First-principles data

BaCaAgF7 (barium calcium silver fluoride) (space group P21/c, no. 14) was studied in DFT-r2SCAN, where its conduction-band density-of-states effective mass equals 15 m_e, its N_C (300 K) equals 1.5e+21 cm⁻³, its E(next same-spin CB) − E(lowest CB) equals 0.00 eV, its valence-band density-of-states effective mass equals 27 m_e, its N_v at room temperature equals 3.5e+21 cm⁻³ and its E(VB) − E(VB−1) in the spin channel of the valence-band maximum equals 0.00 eV.
Within DFT-r2SCAN, Pd8P2S (space group C2/m, no. 12) is found to have an unscreened free-carrier plasma energy ħω_p of 3.61 eV, a smallest eigenvalue of the unscreened plasma frequency tensor of 2.69 eV, a first (lowest) plasmon energy of 17.42 eV, a plasmonic figure of merit −ε′/ε″ at 633 nm of 0.10, a solar absorptance of an opaque sample of 43 % and a luminous transmittance T_lum for a 10 nm thin film of 31 %.
Ba3Y2UO9 (barium yttrium uranium oxide) (space group P-3m1, no. 164) was studied in DFT-r2SCAN, where its atomic volume equals 17 Å³/atom.
Mn3Cr2V(PO4)6 (space group P1, no. 1) was studied in DFT-HSE06, where its theoretical band gap equals 1.4 eV.